r²SCAN predicts that BaCl2O6 [Fdd2, orthorhombic] has an electron density of states mass of 5.3 m_e, an effective density of conduction states at 300 K of 3e+20 per cm³, a distance to the next conduction band of 0.00 eV, a hole mass of 13 m_e, a hole density of states mass of 12 m_e and an effective density of valence states at 300 K of 1.1e+21 per cm³.

r²SCAN+rVV10 predicts that In3YSe4 [R-3m, rhombohedral] has an electron density of states mass of 2.3 m_e, an effective density of conduction states at 300 K of 8.7e+19 per cm³, a distance to the next conduction band of 1.12 eV, a hole mass of 0.22 m_e, a hole density of states mass of 0.40 m_e and an effective density of valence states at 300 K of 6.2e+18 per cm³.

r²SCAN+rVV10 predicts that C19H16ClNO3 [P21] has an electron density of states mass of 14 m_e, an effective density of conduction states at 300 K of 1.4e+21 per cm³, a distance to the next conduction band of 0.00 eV, a hole mass of 27 m_e, a hole density of states mass of 15 m_e and an effective density of valence states at 300 K of 1.5e+21 per cm³.

r²SCAN predicts that PdNa2O2 [Immm, orthorhombic] has an electron density of states mass of 2.0 m_e, an effective density of conduction states at 300 K of 7.3e+19 per cm³, a distance to the next conduction band of 2.61 eV, a hole mass of 2.7 m_e, a hole density of states mass of 3.9 m_e and an effective density of valence states at 300 K of 1.9e+20 per cm³.